Calculated properties

1. Sr4CuAgN2 in Amm2: DFT (r2SCAN) plasma frequency 1.30 eV, rms Fermi velocity 4.10 ×10⁵ m/s, resistivity times mean free path 131 ×10⁻¹⁶ Ω m², lowest plasma frequency 0.29 eV, highest plasma frequency 1.59 eV, resistivity times mean free path along best axis 84.2 ×10⁻¹⁶ Ω m²
2. CeNiAl4 in Cmcm: DFT (r2SCAN) plasma frequency 2.21 eV, rms Fermi velocity 2.42 ×10⁵ m/s, resistivity times mean free path 28.7 ×10⁻¹⁶ Ω m², lowest plasma frequency 2.00 eV, highest plasma frequency 2.50 eV, resistivity times mean free path along best axis 23.3 ×10⁻¹⁶ Ω m²